Computed values

TiNbMo4 (space group F-43m) was studied in PBEsol, where its lowest Γ-point phonon frequency excluding acoustic modes (imaginary reported as negative) equals 147.7 cm-1.

Mg3Cd3S4Te2 (space group P3m1) was studied in PBEsol, where its Debye temperature from elastic constants equals 215.6 K.

ordered ZnS0.4Se0.4Te0.2 (space group R3m) was studied in HSE06, where its computed bandgap equals 1.2 eV.

Within r2SCAN, Ti3Co4Zn (space group R-3m) is found to have a net spin moment of 0.3 μ_B/atom.

Cu2CaCl4 (space group P-42m) was studied in PBEsol, where its ε(0) equals 7.

Within r²SCAN+D3(BJ), Ba2CaTa2O8 (space group R-3m) (remark: doubtful) is found to have a hole effective mass (harmonic mean over directions) of 2.708 m0.

Within PBEsol, ordered RbNa0.5Li0.5ZnSe2 (space group C222) (remark: without LO-TO splitting) is found to have a top zone-centre optical mode of 390 cm-1.

Within PBEsol, FeRhCo4 (space group Amm2) is found to have a D_calc of 9.769 g/cm3, a mean NN distance of 2.485 Å, an a of 4.072 Å, a b-axis length of 7.573 Å, a c lattice constant of 4.349 Å and a mean distance between the cobalt site and the 12 closest atoms of 2.506 Å.